Within DFT-r2SCAN, polar orthorhombic (Pca21) HfO2 with Ti on 6.25% of the cation sites ((001) thin film under -3% epitaxial strain, equal biaxial, one Hf30Ti2O64 SQS supercell, single-domain, Cartesian 1 along the longest lattice vector of the polar cell, 3 along +P with fluorite as the zero of polarization) (remark: not checked against measurements) is found to have an elastic constant C11 of 495 GPa, an elastic constant C22 of 424 GPa, an elastic constant C33 of 449 GPa, an elastic constant C23 of 167 GPa, an elastic constant C13 of 148 GPa and an elastic constant C12 of 219 GPa. Within r²SCAN+rVV10, Pca2₁ HfO2 with 12.5% Y on cation sites, compensated by vacancies on 3.12% of O sites ((111) thin film under 0% epitaxial strain, equal biaxial, one Hf28Y4O62 SQS supercell, single-domain, Cartesian 1 along the longest lattice vector of the polar cell, 3 along +P with fluorite as the zero of polarization) (remark: not checked against measurements) is found to have an elastic constant C11 of 346 GPa, an elastic constant C22 of 389 GPa, an elastic constant C33 of 392 GPa, an elastic constant C23 of 133 GPa, an elastic constant C13 of 115 GPa and an elastic constant C12 of 148 GPa. Within DFT-r2SCAN, wurtzite Al0.67Sc0.33N with Zn on 4.17% of the cation sites and Si on 4.17% of the cation sites (stress-free, one quasi-random Al28Sc16Si2Zn2N48 cell, single domain) (remark: not checked against measurements) is found to have an elastic constant C11 of 305 GPa, an elastic constant C12 of 144 GPa, an elastic constant C13 of 130 GPa, an elastic constant C33 of 213 GPa and an elastic constant C44 of 97 GPa. Within DFT-r2SCAN, polar orthorhombic (Pca21) HfO2 with Ce on 12.5% of the cation sites ((111) thin film under +2% epitaxial strain, equal biaxial, one Hf28Ce4O64 SQS supercell, single-domain, Cartesian 1 along the longest lattice vector of the polar cell, 3 along +P with fluorite as the zero of polarization) (remark: not checked against measurements) is found to have an elastic constant C11 of 242 GPa, an elastic constant C22 of 368 GPa, an elastic constant C33 of 364 GPa, an elastic constant C23 of 115 GPa, an elastic constant C13 of 61 GPa and an elastic constant C12 of 90 GPa. wurtzite Al0.67Sc0.33N doped with 16.7% La on the cation sites ((0001) monodomain film, in-plane biaxial strain 0%, a single quasi-random Al24Sc16La8N48 configuration) was studied in r²SCAN+rVV10 (remark: not checked against measurements), where its elastic constant C11 equals 207 GPa, its elastic constant C12 equals 125 GPa, its elastic constant C13 equals 115 GPa, its elastic constant C33 equals 198 GPa and its elastic constant C44 equals 71 GPa. wurtzite AlN doped with 33.3% In on the cation sites ((0001) monodomain film, in-plane biaxial strain -3%, a single quasi-random Al32In16N48 configuration) was studied in r²SCAN+rVV10 (remark: not checked against measurements), where its elastic constant C11 equals 369 GPa, its elastic constant C12 equals 167 GPa, its elastic constant C13 equals 114 GPa, its elastic constant C33 equals 403 GPa and its elastic constant C44 equals 79 GPa. Pca2₁ HfO2 with 3.12% Sr on cation sites, compensated by vacancies on 1.56% of O sites ((001) thin film under +3% epitaxial strain, equal biaxial, one Hf31SrO63 SQS supercell, single-domain, Cartesian 1 along the longest lattice vector of the polar cell, 3 along +P with fluorite as the zero of polarization) was studied in r²SCAN+rVV10 (remark: not checked against measurements), where its elastic constant C11 equals 100 GPa, its elastic constant C22 equals 327 GPa, its elastic constant C33 equals 320 GPa, its elastic constant C23 equals 84 GPa, its elastic constant C13 equals 14 GPa and its elastic constant C12 equals 2 GPa. Within DFT (LDA), polar orthorhombic (Pca21) ZrO2 with Ce on 6.25% of the cation sites ((001) thin film under -3% epitaxial strain, equal biaxial, one Zr30Ce2O64 SQS supercell, single-domain, Cartesian 1 along the longest lattice vector of the polar cell, 3 along +P with fluorite as the zero of polarization) (remark: not checked against measurements) is found to have an elastic constant C11 of 463 GPa, an elastic constant C22 of 389 GPa, an elastic constant C33 of 426 GPa, an elastic constant C23 of 166 GPa, an elastic constant C13 of 165 GPa and an elastic constant C12 of 228 GPa. wurtzite GaN with 33.3% Zn and 16.7% Ta on the cation sublattice (fully relaxed, single Ga24Zn16Ta8N48 SQS, single domain) was studied in DFT (LDA) (remark: not checked against measurements), where its elastic constant C11 equals 286 GPa, its elastic constant C12 equals 136 GPa, its elastic constant C13 equals 112 GPa, its elastic constant C33 equals 253 GPa and its elastic constant C44 equals 68 GPa. Within DFT (LDA), Pca2₁ Hf0.5Zr0.5O2 with 3.12% Mg on cation sites, compensated by vacancies on 1.56% of O sites (mechanically free, single Zr16Hf15MgO63 SQS, monodomain, long axis as 1, polarization as 3, sign of P taken from the fluorite reference) (remark: not checked against measurements) is found to have an elastic constant C11 of 394 GPa, an elastic constant C22 of 394 GPa, an elastic constant C33 of 388 GPa, an elastic constant C23 of 135 GPa, an elastic constant C13 of 129 GPa and an elastic constant C12 of 161 GPa. wurtzite AlN with 8.33% Ca and 8.33% Si on the cation sublattice ((0001) monodomain film, in-plane biaxial strain +1%, a single quasi-random Al40Ca4Si4N48 configuration) was studied in r²SCAN+rVV10 (remark: not checked against measurements), where its elastic constant C11 equals 339 GPa, its elastic constant C12 equals 120 GPa, its elastic constant C13 equals 109 GPa, its elastic constant C33 equals 309 GPa and its elastic constant C44 equals 109 GPa. Within DFT-PBEsol, Si-substituted wurtzite Al0.75Sc0.25N (cation-site fraction 6.25%) with compensating cation vacancies (cation-site fraction 2.08%) ((0001) monodomain film, in-plane biaxial strain -3%, a single quasi-random Al32Sc12Si3N48 configuration) (remark: not checked against measurements) is found to have an elastic constant C11 of 331 GPa, an elastic constant C12 of 167 GPa, an elastic constant C13 of 122 GPa, an elastic constant C33 of 291 GPa and an elastic constant C44 of 73 GPa. Within r²SCAN+rVV10, polar orthorhombic (Pca21) ZrO2 with Ti on 6.25% of the cation sites ((111) thin film under +1% epitaxial strain, equal biaxial, one Zr30Ti2O64 SQS supercell, single-domain, Cartesian 1 along the longest lattice vector of the polar cell, 3 along +P with fluorite as the zero of polarization) (remark: not checked against measurements) is found to have an elastic constant C11 of 277 GPa, an elastic constant C22 of 359 GPa, an elastic constant C33 of 360 GPa, an elastic constant C23 of 107 GPa, an elastic constant C13 of 66 GPa and an elastic constant C12 of 92 GPa. anion-doped polar o-HfO2 with 3.12% of the anion sites occupied by N and 1.56% of the O sites vacant as charge compensation ((111) film, ε_biaxial = 0%, Hf32O61N2 per cell, monodomain, long axis ∥ x_1, P (vs. fluorite) along +x_3) was studied in DFT (LDA) (remark: not checked against measurements), where its elastic constant C11 equals 424 GPa, its elastic constant C22 equals 411 GPa, its elastic constant C33 equals 412 GPa, its elastic constant C23 equals 143 GPa, its elastic constant C13 equals 136 GPa and its elastic constant C12 equals 170 GPa. wurtzite GaN with 2.08% Li and 4.17% Zr on the cation sublattice (fully relaxed, single Ga45Zr2LiN48 SQS, single domain) was studied in DFT-PBEsol (remark: not checked against measurements), where its elastic constant C11 equals 321 GPa, its elastic constant C12 equals 126 GPa, its elastic constant C13 equals 98 GPa, its elastic constant C33 equals 341 GPa and its elastic constant C44 equals 85 GPa. Within DFT-PBEsol, polar orthorhombic ZrO2 (space group Pca2_1) with 6.25% of the cations replaced by Ga and 3.12% of the anions replaced by F (mechanically free, single Zr30Ga2O62F2 SQS, monodomain, long axis as 1, polarization as 3, sign of P taken from the fluorite reference) (remark: not checked against measurements) is found to have an elastic constant C11 of 320 GPa, an elastic constant C22 of 360 GPa, an elastic constant C33 of 367 GPa, an elastic constant C23 of 124 GPa, an elastic constant C13 of 100 GPa and an elastic constant C12 of 122 GPa. Within DFT-HSE06, wurtzite Al0.67Sc0.33N with 4.17% Mg and 4.17% Si on the cation sublattice (fully relaxed, single Al28Sc16Si2Mg2N48 SQS, single domain) (remark: not checked against measurements) is found to have an elastic constant C11 of 308 GPa, an elastic constant C12 of 145 GPa, an elastic constant C13 of 132 GPa, an elastic constant C33 of 205 GPa and an elastic constant C44 of 101 GPa. wurtzite Al0.67Sc0.33N doped with 8.33% B on the cation sites ((0001) monodomain film, in-plane biaxial strain 0%, a single quasi-random Al28Sc16B4N48 configuration) was studied in r²SCAN+rVV10 (remark: not checked against measurements), where its elastic constant C11 equals 303 GPa, its elastic constant C12 equals 153 GPa, its elastic constant C13 equals 125 GPa, its elastic constant C33 equals 196 GPa and its elastic constant C44 equals 98 GPa. Within r²SCAN+rVV10, wurtzite ZnO doped with 50% Be on the cation sites (fully relaxed, single Zn24Be24O48 SQS, single domain) (remark: not checked against measurements) is found to have an elastic constant C11 of 277 GPa, an elastic constant C12 of 134 GPa, an elastic constant C13 of 119 GPa, an elastic constant C33 of 281 GPa and an elastic constant C44 of 69 GPa. Pca2₁ Hf0.5Zr0.5O2 with 12.5% Y on cation sites, compensated by vacancies on 3.12% of O sites ((111) thin film under 0% epitaxial strain, equal biaxial, one Hf14Zr14Y4O62 SQS supercell, single-domain, Cartesian 1 along the longest lattice vector of the polar cell, 3 along +P with fluorite as the zero of polarization) was studied in DFT-PBEsol (remark: not checked against measurements), where its elastic constant C11 equals 320 GPa, its elastic constant C22 equals 369 GPa, its elastic constant C33 equals 372 GPa, its elastic constant C23 equals 129 GPa, its elastic constant C13 equals 112 GPa and its elastic constant C12 equals 138 GPa. Within DFT-PBEsol, Pca2₁ ZrO2 with 3.12% Ba on cation sites, compensated by vacancies on 1.56% of O sites ((001) thin film under +2% epitaxial strain, equal biaxial, one Zr31BaO63 SQS supercell, single-domain, Cartesian 1 along the longest lattice vector of the polar cell, 3 along +P with fluorite as the zero of polarization) (remark: not checked against measurements) is found to have an elastic constant C11 of 233 GPa, an elastic constant C22 of 316 GPa, an elastic constant C33 of 314 GPa, an elastic constant C23 of 98 GPa, an elastic constant C13 of 69 GPa and an elastic constant C12 of 68 GPa. Within r²SCAN+rVV10, wurtzite AlN with 12.5% Ga and 12.5% Lu on the cation sublattice (fully relaxed, single Al36Ga6Lu6N48 SQS, single domain) (remark: not checked against measurements) is found to have an elastic constant C11 of 343 GPa, an elastic constant C12 of 139 GPa, an elastic constant C13 of 119 GPa, an elastic constant C33 of 313 GPa and an elastic constant C44 of 101 GPa. polar orthorhombic (Pca21) Hf0.5Zr0.5O2 with Ti on 6.25% of the cation sites ((111) film at +3% biaxial strain, one quasi-random Hf15Zr15Ti2O64 cell, single domain, axis 1 the long one and 3 along the polarization as counted from fluorite) was studied in r²SCAN+rVV10 (remark: not checked against measurements; linear only in small strains), where its elastic constant C11 equals 29 GPa, its elastic constant C22 equals 233 GPa, its elastic constant C33 equals 300 GPa, its elastic constant C23 equals 20 GPa, its elastic constant C13 equals -62 GPa and its elastic constant C12 equals -80 GPa. Within DFT-PBEsol, HfO2 in the polar orthorhombic Pca2_1 structure with Gd replacing 3.12% and Sc replacing 3.12% of the cations, charge-balanced by vacancies on 1.56% of the O sites (mechanically free, single Hf30GdScO63 SQS, monodomain, long axis as 1, polarization as 3, sign of P taken from the fluorite reference) (remark: not checked against measurements) is found to have an elastic constant C11 of 373 GPa, an elastic constant C22 of 382 GPa, an elastic constant C33 of 381 GPa, an elastic constant C23 of 130 GPa, an elastic constant C13 of 118 GPa and an elastic constant C12 of 150 GPa.